{"compound": "YAl2B2N5", "space_group": "Imm2", "method": "DFT-HSE06", "lowest optical phonon at the zone centre (negative if imaginary) [cm⁻¹]": -46.66}
{"compound": "CsK2AsO4", "space_group": "I-42m", "system": "at 10 GPa", "method": "DFT-r2SCAN", "lowest optical phonon at the zone centre (negative if imaginary) [cm⁻¹]": 37.95, "mean electronic relative permittivity": 2.776, "long-wavelength refractive index (mean over directions)": 1.666, "birefringence (extraordinary less ordinary index)": -0.007}
{"compound": "MgPtO3", "space_group": "Cmcm", "method": "DFT-PBEsol", "lowest optical phonon at the zone centre (negative if imaginary) [cm⁻¹]": 87.90, "mean electronic relative permittivity": 7.160, "long-wavelength refractive index (mean over directions)": 2.676}
{"compound": "lithium metatantalate (LiTaO3)", "space_group": "Pm-3m", "lab value": "LiTaO3 (R3c): electronic permittivity = 4.73 (single crystal, at 500 nm, in the basal plane, square of index near 500 nm, not long-wavelength limit), refractive index = 2.176 (single crystal, n0), size of the birefringence = 0.006 (single crystal, at 589 nm)", "method": "r2SCAN+D3(BJ)", "lowest optical phonon at the zone centre (negative if imaginary) [cm⁻¹]": -226.4, "mean electronic relative permittivity": 4.675, "long-wavelength refractive index (mean over directions)": 2.162, "birefringence (extraordinary less ordinary index)": 0.000}
{"compound": "Ti2RuCu", "space_group": "Fm-3m", "method": "DFT-HSE06", "lowest optical phonon at the zone centre (negative if imaginary) [cm⁻¹]": 146.1}
{"compound": "In2Al2NP3", "space_group": "Pmm2", "system": "+3% [010] uniaxial strain", "method": "PET-OMAD-S (machine-learned potential)", "lowest optical phonon at the zone centre (negative if imaginary) [cm⁻¹]": 66.91}
{"compound": "ordered CdSn0.5Ge0.5P2", "space_group": "I-4", "method": "DFT-PBEsol", "lowest optical phonon at the zone centre (negative if imaginary) [cm⁻¹]": 57.89}
{"compound": "ordered Cd0.4Zn0.6Se0.6Te0.4", "space_group": "R3m", "system": "biaxially strained by +0.5% in the (11-20) plane", "method": "Stillinger-Weber (force field)", "lowest optical phonon at the zone centre (negative if imaginary) [cm⁻¹]": 34.37}
{"compound": "AuInSn", "space_group": "R-3m", "method": "MACE-MPA-0 (machine-learned potential)", "lowest optical phonon at the zone centre (negative if imaginary) [cm⁻¹]": 35.04}
{"compound": "Ni2ZnSb", "space_group": "Fm-3m", "method": "DFT-HSE06", "lowest optical phonon at the zone centre (negative if imaginary) [cm⁻¹]": 118.9}
{"compound": "rock-salt aluminium nitride", "system": "biaxially strained by -2.4% in the (001) plane", "lab value": "unstrained AlN (P63mc): electronic permittivity = 4.6, refractive index = 2.1 (infrared)", "method": "DFT-PBEsol", "lowest optical phonon at the zone centre (negative if imaginary) [cm⁻¹]": 367.8, "mean electronic relative permittivity": 5.081, "long-wavelength refractive index (mean over directions)": 2.254, "birefringence (extraordinary less ordinary index)": 0.048}
{"compound": "hcp ruthenium metal", "space_group": "P63/mmc", "system": "-1.5% [11-20] uniaxial strain", "method": "DFT-HSE06", "lowest optical phonon at the zone centre (negative if imaginary) [cm⁻¹]": 206.8}